cubic BaZrO3 in Pm-3m
functional: r²SCAN
bulk modulus B_0: 163 GPa